Computed values

costibite CoSbS, r2SCAN-relaxed structure, a < b < c by r²SCAN + Boltzmann transport with a constant mean free path (remark: this method missed its lab check; its Fermi surface is small, so slight doping could change this greatly; it has a gap, or nearly one, in some functional, so may be no metal; a component's sign depends on the scattering that is assumed; the bands' parts of the mean Hall coefficient nearly cancel, so unequal scattering could change even its sign) => ordinary Hall coefficient R_0 at 295 K in a weak field parallel to a (negative for electron-like carriers) -95.8 ×10⁻¹⁰ m³/C, ordinary Hall coefficient R_0 at 295 K in a weak field parallel to b (negative for electron-like carriers) 164 ×10⁻¹⁰ m³/C, ordinary Hall resistivity per unit field ρ_H/B at 295 K for weak B along c (negative for electron-like conduction) 140 ×10⁻¹⁰ m³/C, ordinary ⟨R_H⟩ (295 K, B → 0, orientation average) 69.4 ×10⁻¹⁰ m³/C
gas-phase reaction SeEt2 → SeEt + Et by a collision-limit estimate on CCSD(T)//PBE0-D3(BJ) (remark: not checked against measurements) => log10 of an upper bound on the high-pressure rate constant in s⁻¹ at 200 °C -9.6, log10 of an upper bound on the high-pressure rate constant in s⁻¹ at 300 °C -4.4, log10 of an upper bound on the high-pressure rate constant in s⁻¹ at 400 °C -0.8
splitting of a free MoCl2(CO) molecule into neutral MoCl(CO) and Cl fragments by CCSD(T)//ωB97X-D3(BJ) (remark: not checked against measurements; a ground state's spin is unsure) => BDE at 0 K 3.48 eV
SiH2CH2CHCH2(ads) → SiHCH2CHCH2(ads) + H(ads) on Si-terminated IrSi(011) (axes b < a < c) by rev-vdW-DF2 => Si-H bond length in the transition state (breaking bond) 2.53 angstrom, rigid-slab imaginary frequency at the first-order saddle point, given as a positive number 311 cm-1, net Bader charge on the adsorbate in the activated complex 0.02 e, ZPE(TS) − ZPE(reactant state) -0.06 eV
reaction Mo(acac)2* + O* → Mo(acac)* + CH3C(O)2CHC(CH3)O* on Mo(110), acac: acetylacetonate by rev-vdW-DF2 (remark: this method missed its lab check; the saddle has no imaginary mode on a rigid slab; the saddle is only one stage's, and another may be higher; DFT didn't follow the whole path) => E_act vs. separately adsorbed reactants 2.91 eV
low-density a-InGaZnO4 (ρ = 5.24 g/cm³), O atom (neighbours Ga at 1.98 Å (which has 5 O), In at 2.19 Å (4 O), In at 2.21 Å (5 O), In at 2.23 Å (5 O); 2.47 Å from the defect) at an O vacancy holding two H (charge 0; as two H on metals; the missing O was bonded to 2 In and 1 Ga; nearest metals Ga at 1.8 Å, In at 2.3 Å, In at 2.4 Å, Ga at 3.2 Å and Ga at 3.4 Å) by r²SCAN (remark: not checked against measurements; a learned potential made the glass; with the core hole its sign may differ) => O 1s binding energy shift without final-state effects, relative to the O average in the defect-free film 0.64 eV, O 1s binding energy shift in the initial-state approximation, relative to the same atom without the defect 0.52 eV
the aqueous half-reaction [RuF2(H2O)4]²⁺ + e⁻ ⇌ [RuF2(H2O)4]⁺ by r²SCAN-D4/SMD//B3LYP-D4 with no outer waters and a literature proton hydration energy (remark: the same calculation in ωB97M-V/SMD missed its lab check; the method's mean absolute error on like measurements is 0.26 V) => standard reduction potential on the SHE scale 1.12 V
the gas-phase reaction La(iPrCp)3 + H2O → La(iPrCp)2(OH) + iPrCpH by ωB97M-V//PBE0-D3(BJ) (remark: not checked against measurements) => 298 K reaction enthalpy 53.5 kJ mol⁻¹, reaction Gibbs free energy at 298 K and 1 bar 34 kJ mol⁻¹, reaction Gibbs free energy at 500 K and 1 bar 20 kJ mol⁻¹, reaction Gibbs free energy at 700 K and 1 bar 6 kJ mol⁻¹
gaseous RhF4, 10 Pa in 100 Pa N2 by unimolecular rate theory on ωB97M(2)//PBE0-D3(BJ) (remark: the same calculation in ωB97M-V missed its lab check on main-group rates) => common logarithm of the upper bound to the total one-step unimolecular thermal decomposition rate in s⁻¹ at 100 °C -21.6, common logarithm of the upper bound to the total one-step unimolecular thermal decomposition rate in s⁻¹ at 200 °C -14.2, common logarithm of the upper bound to the total one-step unimolecular thermal decomposition rate in s⁻¹ at 300 °C -9.4, common logarithm of the upper bound to the total one-step unimolecular thermal decomposition rate in s⁻¹ at 400 °C -6.2, temperature for an upper-limit total one-step unimolecular decomposition rate of 0.01 s⁻¹ 605 °C
gaseous ZrMeCl2, name: dichloro(methyl)zirconium by ωB97M-V//ωB97X-D3(BJ) (remark: not checked against measurements) => ionisation energy (vertical) 7.63 eV, IE_ad 7.32 eV, electron affinity at the fixed neutral geometry 1.00 eV
Mg-Ta co-doped wurtzite AlN with 16.7% Mg and 8.33% Ta on the cation sites, (0001) film, equibiaxial strain +1%, one SQS realization, cell contents Al36Mg8Ta4N48 by PBEsol (remark: not checked against measurements) => longitudinal wave velocity along the c axis at constant electric displacement 8.37 km s⁻¹
the reaction PF3* → PF2* + F* on Ni/Si-terminated NiSi(111) by r²SCAN+rVV10//rev-vdW-DF2 (remark: not checked against measurements) => ΔE of reaction with adsorbates at infinite separation -1.18 eV